Simulation summary

| crystal | space group | functional | remark | energy of mixing from CoNiTe4 and MnNiTe4 in the P2/m structure [meV/atom] | Poisson's ratio (Hill average) | longitudinal speed of sound in a polycrystal [km/s] | transverse speed of sound in a polycrystal [km/s] | elastic Debye temperature [K] |
|---|---|---|---|---|---|---|---|---|
| MnCoNi2Te8 | C2/m, #12 | rVV10 | not the ground state | 6.750 | 0.329 | 3.087 | 1.560 | 178.8 |